PET-OMat-S (machine-learned potential) gives UCo2Ni2Sn [Imm2] (+3.6% biaxial strain in the (100) plane) an elastic strain energy of 24.62 meV/atom and a mean in-plane stress σ∥ (positive = tensile) of 7.428 GPa. r²SCAN predicts that HfNiGa [P-62m] (uniaxial strain ∥ [0001]: +3%) (remark: doubtful: the k-mesh, or the interpolation on it, may be too coarse) has an elastic strain energy of 4.831 meV/atom and a uniaxial stress (tension positive) of 2.267 GPa. PET-MAD-S 1.6+D3(BJ) (machine-learned potential) gives As2SO2 [C2] (+3% (001) biaxial strain) an elastic strain energy of 8.120 meV/atom and a mean in-plane stress σ∥ (positive = tensile) of 2.113 GPa. GGA-PBEsol predicts that NaTaF6 [Fm-3m] (+1% (111) biaxial strain) has an elastic strain energy of 0.202 meV/atom and a mean in-plane stress σ∥ (positive = tensile) of 0.203 GPa. GGA-PBEsol gives Mn2Ga3 [P-3m1] (-2.4% (0001) biaxial strain) an elastic strain energy of 17.77 meV/atom and a mean in-plane stress σ∥ (positive = tensile) of -8.681 GPa. CHGNet 0.3.0 (machine-learned potential) predicts that Fe2CoMn3 [P2/m] (-0.5% (010) biaxial strain) has an elastic strain energy of 0.496 meV/atom and a mean in-plane stress σ∥ (positive = tensile) of -1.380 GPa. GGA-PBEsol predicts that a freestanding sheet of CdSn5O6 (in-plane εxx = εyy = +0.8%) has an elastic strain energy of 0.564 meV/atom and an average in-plane stress σ2D (+ tensile, − compressive) of 0.441 N/m. r2SCAN+D3(BJ) gives SrB6 [Pm-3m] (uniaxial strain ∥ [110]: -0.75%) an elastic strain energy of 0.499 meV/atom and a uniaxial stress (tension positive) of -1.817 GPa. GFN1-xTB (tight binding) predicts that Ti6O [P-31m] (-3.6% biaxial strain in the (11-20) plane, other dimensions held) has an elastic strain energy of 44.64 meV/atom and a mean in-plane stress σ∥ (positive = tensile) of -15.23 GPa. HSE06 predicts that Mn3Sn [Fm-3m] (-4.5% uniaxial strain along [001], other dimensions held) (remark: not the ground state; doubtful) has an elastic strain energy of 7.444 meV/atom and a uniaxial stress (tension positive) of -3.245 GPa. rev-vdW-DF2 predicts that Bi3SbSeTe5 [Pm] (+1% (001) biaxial strain) has an elastic strain energy of 1.256 meV/atom and a mean in-plane stress σ∥ (positive = tensile) of 0.600 GPa. MACE-MPA-0 (machine-learned potential) gives CrPt2In [P4/mmm] (-2.4% biaxial strain in the (001) plane) an elastic strain energy of 10.76 meV/atom and a mean in-plane stress σ∥ (positive = tensile) of -4.742 GPa. PET-OMAD-S (machine-learned potential) gives Rb2AgTlF6 [C2/m] (uniaxial strain ∥ [100]: +1%) an elastic strain energy of 0.149 meV/atom and a uniaxial stress (tension positive) of 0.260 GPa. MACE-MPA-0 (machine-learned potential) gives γ-TiAl [P4/mmm] (uniaxial strain ∥ [001]: +0.5%) an elastic strain energy of 0.121 meV/atom and a uniaxial stress (tension positive) of 0.484 GPa. r2SCAN+rVV10 predicts that FrAgSnCl2F4 [C2] (+0.8% (001) biaxial strain) has an elastic strain energy of 0.324 meV/atom and a mean in-plane stress σ∥ (positive = tensile) of 0.245 GPa. HSE06 gives TaP [I41md] (uniaxial strain ∥ [001]: -2%) an elastic strain energy of 4.806 meV/atom and a uniaxial stress (tension positive) of -4.920 GPa. PET-MAD-S 1.6 (machine-learned potential) predicts that NbCo2NiSi5 [P3m1] (+1.5% uniaxial strain along [1-100]) has an elastic strain energy of 2.182 meV/atom and a uniaxial stress (tension positive) of 3.406 GPa. PET-OMat-S+D3(BJ) (machine-learned potential) predicts that SnBiSe3 [R-3] (+0.8% (0001) biaxial strain) has an elastic strain energy of 0.937 meV/atom and a mean in-plane stress σ∥ (positive = tensile) of 0.616 GPa. GGA-PBEsol gives Ba2Cu2AsSbF2 [P4mm] (+2.4% biaxial strain parallel to (001), zero out-of-plane strain) (remark: doubtful) an elastic strain energy of 9.754 meV/atom. r²SCAN gives Mn4Ni5 [I4/mmm] (+1.5% (001) biaxial strain) (remark: not the ground state; doubtful) an elastic strain energy of 2.944 meV/atom and a mean in-plane stress σ∥ (positive = tensile) of 2.536 GPa. MACE-MPA-0 (machine-learned potential) gives SmYCo [Immm] (+1% biaxial strain in the (100) plane, other dimensions held) an elastic strain energy of 1.322 meV/atom and a mean in-plane stress σ∥ (positive = tensile) of 0.810 GPa. Stillinger-Weber (force field) gives ordered Cd0.2Zn0.8S0.4Se0.6 [R3m] (-1.2% (0001) biaxial strain) an elastic strain energy of 2.616 meV/atom and a mean in-plane stress σ∥ (positive = tensile) of -1.553 GPa. PET-OMat-S (machine-learned potential) gives CePt [Cmcm] (uniaxial [100] strain of +3.6%, laterally clamped) an elastic strain energy of 10.64 meV/atom and a uniaxial stress (tension positive) of 3.849 GPa. PET-OMat-S (machine-learned potential) gives Mn2Ni3 [R-3m] (-3.6% biaxial strain parallel to (10-10), zero out-of-plane strain) an elastic strain energy of 47.66 meV/atom and a mean in-plane stress σ∥ (positive = tensile) of -22.52 GPa.